Computed values

harmonic transition-state theory on rev-vdW-DF2 predicts that the reaction SiCH3* + H* → CH4* + Si* on Ni(111) (remark: this method missed its lab check on barriers) has a log₁₀(k_1/s⁻¹), forward step, per site with θ = 1 for each adsorbed reactant, T = 200 °C of -10.2, a log₁₀(k_1/s⁻¹), forward step, per site with θ = 1 for each adsorbed reactant, T = 300 °C of -6.1, a log₁₀(k_1/s⁻¹), forward step, per site with θ = 1 for each adsorbed reactant, T = 400 °C of -3.2 and a log10 of the reverse rate coefficient in s⁻¹ per surface site at 300 °C, for unit coverages of the reacting species of -1.1.
HSE06 gives interstitial H near the interface of SiO2 on Si(110) (5.2 Å into the amorphous SiO2 from interface 2, bonded to 1 O at charge +1, bonded to 1 Si at charge -1, Fermi level at the VBM of Si, against H2 molecules) (remark: one site in one model; its depth differs with its charge; not checked against measurements) a formation energy (q = +1) of 0.42 eV and a formation energy (q = -1) of 3.02 eV.